| formula | space group | case | functional | remark | result |
|---|---|---|---|---|---|
| Cl₅NiRb₂ (100) | I4mm | 10.5 Å thick film | r2SCAN+rVV10 | - | surface energy σ 0.23 J/m2 |
| HfZr3Ir2Ga6 | R3m | - | PET-OMat-S (machine-learned potential) | - | S-wave velocity of the polycrystalline material 2.615 km/s; elastic-constant Debye temperature T_D 337.4 K |
| TaTe₈V₃ | R3̄m | 2D slab, 1L | LDA | - | electronic DOS in a window of about ±0.2 eV centered on the Fermi energy 0.626 states/eV per atom; spin polarization near the Fermi level 38.31 %; largest local magnetic moment (spin contribution) 1.194 Bohr magnetons |
| Li₄SSe | P4/mmm | P_S center, 1/4 substitution | MS-PBEl | - | total magnetic moment per cell 1 Bohr magnetons; largest local magnetic moment (spin contribution) 0.312 Bohr magnetons |
| Y2PdAuAl4 | Amm2 | (010) surface, 4.3 Å film | WC | - | calculated E_g 0.00 eV |
| SrMgIrO6 | P312 | (11-20) surface, 5.2 Å film | GGA-PBEsol | - | electronic DOS in a window of about ±0.2 eV centered on the Fermi energy 0.433 states/eV per atom |
| TaPtAl | F-43m | neutral Al-on-Pt antisite, 24-atom cell | LDA | doubtful: the moment doesn't fit the electron count, so bands are partly filled on this k-mesh | total magnetic moment per cell 0.771 Bohr magnetons; largest local magnetic moment (spin contribution) 0.122 Bohr magnetons |
| chalcopyrite cadmium germanium arsenide | I4̄2d | Gd_Cd center, 1/8 substitution | HSE06 | doubtful | total magnetic moment per cell 7.25 Bohr magnetons; largest local magnetic moment (spin contribution) 6.922 Bohr magnetons |
| Al₅MoNbTi | P4/mmm | neutral Al_Mo center, supercell size: 32 atoms | BEEF-vdW | - | electronic DOS in a window of about ±0.4 eV centered on the Fermi energy 0.535 states/eV per atom |
| Co₃Cu₅Ru₂ | P6̄m2 | Ag_Cu center (site 1 of 3), x_Ag = 6.67% | r²SCAN | - | electronic DOS in a window of about ±0.4 eV centered on the Fermi energy 0.672 states/eV per atom; spin polarization near the Fermi level -9.12 %; total magnetic moment per cell 15.58 Bohr magnetons; largest local magnetic moment (spin contribution) 1.846 Bohr magnetons |
| Pt₂S₃Se₅Sn₂ | P3m1 | Fe_Pt center (next to 6 Se), 1/6 substitution | LDA | - | electronic DOS in a window of about ±0.4 eV centered on the Fermi energy 0.273 states/eV per atom; spin polarization near the Fermi level -29.47 %; total magnetic moment per cell 1.847 Bohr magnetons; largest local magnetic moment (spin contribution) 1.762 Bohr magnetons |
| Heusler Co₂MnSb | - | - | GGA-PBEsol | - | electronic DOS in a window of about ±0.4 eV centered on the Fermi energy 0.715 states/eV per atom; spin polarization near the Fermi level -39.27 %; largest local magnetic moment (spin contribution) 3.413 Bohr magnetons |
| Al₃Ga₂In₂N₇ | R3m | Si_Al center (site 2 of 3), x_Si = 16.7% | GGA-PBEsol | doubtful | total magnetic moment per cell 0.386 Bohr magnetons; largest local magnetic moment (spin contribution) 0.040 Bohr magnetons |
| VHfNbC3 | P3m1 | (11-20) surface, 7.8 Å film | HSE06 | - | work function φ 3.64 eV |
| Ti4CoPd | P4/mmm | - | MACE-MPA-0 (machine-learned potential) | doubtful: it relaxed to a cell whose proportions differ from the given one's by over 8% | cell volume per atom 15.2 Å^3/atom |
| CuScY | I4mm | - | GGA-PBEsol | - | electronic DOS in a window of about ±0.4 eV centered on the Fermi energy 1.203 states/eV per atom |
| Pb4SSeTe2 | Cm | - | vdW-DF3-opt1 | doubtful: it includes the strain energy of another functional's geometry | enthalpy of formation -0.48 eV per atom |
| Co₁₁PbSi₄ | Pm3̄m | - | LDA | - | electronic DOS in a window of about ±0.4 eV centered on the Fermi energy 1.252 states/eV per atom; spin polarization near the Fermi level -50.02 %; C11 206.1 GPa; C12 242.7 GPa; C44 71.03 GPa; highest zone-center phonon frequency of the computed cell 379.5 cm⁻¹ |
| Be₃SSe₂ | C2/m | - | PET-OMat-S+D3(BJ) (machine-learned potential) | - | enthalpy of formation -0.80 eV per atom |
| In₅Ti₂ | P4/mbm | Hg_In center (site 1 of 2), 1/20 substitution | HSE06 | - | electronic DOS in a window of about ±0.4 eV centered on the Fermi energy 0.517 states/eV per atom |
| Pt₅W | Cmmm | - | PET-OMat-S (machine-learned potential) | - | enthalpy of formation -0.23 eV per atom |
| Ga₃InP₂Sb₂ | C2 | Sn_In center, 1/4 substitution | GGA-PBEsol | - | calculated widest gap in the density of states around E_F 0.350 eV; calculated electronic gap between occupied and empty levels 0.000 eV |
| CaIn₉Sc₂ | P4/mmm | neutral Ca_Sc center, supercell size: 24 atoms | HISS | - | electronic DOS in a window of about ±0.4 eV centered on the Fermi energy 0.380 states/eV per atom |
| I₂Mg₂Se | P3̄m1 | - | r2SCAN+D3(BJ) | - | arithmetic mean of the Voigt and Reuss shear moduli 15.26 GPa; E_VRH 38.18 GPa; C11 75.12 GPa; C12 19.89 GPa; C13 7.92 GPa; C33 32.20 GPa |
| Cd₂MgSSeTe | C2/c | - | LDA | - | cell volume per atom 22.1 Å^3/atom |
| Au₂BaMg | - | (112̄0) thin film, thickness ≈ 14 Å, indices referred to the ordered cell, Cu substituted for the outermost Au | HSE06 | - | work function φ 2.98 eV |
| Ag₂AlMn₂S₆ (010) | C2/m | 10.1 Å thick film | PBEsol+DMFT | - | largest local d moment surviving at long times in the paramagnet 3.550 Bohr magnetons; maximum short-time (τ = 0) d-shell moment 3.724 Bohr magnetons |
| Al₄As₂InSb₃ | Cm | - | GGA-PBEsol | - | enthalpy of formation -0.19 eV per atom |
| C₄HfTa₂W | R3m | - | AM05 | - | electronic DOS in a window of about ±0.4 eV centered on the Fermi energy 0.308 states/eV per atom |
| In2GaSe3 | C2/m | Pb substituting for Ga, 1 in 6 | HSE06+D3(BJ) | doubtful: it includes the strain energy of another functional's geometry | substitution energy 1.29 eV |
| NbPd₃Zn₂ (110) | P4/mmm | 8.0 Å thick film | r2SCAN+rVV10 | - | surface energy σ 2.13 J/m2 |
| δ-tungsten carbide | - | Pb_W center, 1/18 substitution | r2SCAN+SOC | - | electronic DOS in a window of about ±0.4 eV centered on the Fermi energy 0.185 states/eV per atom |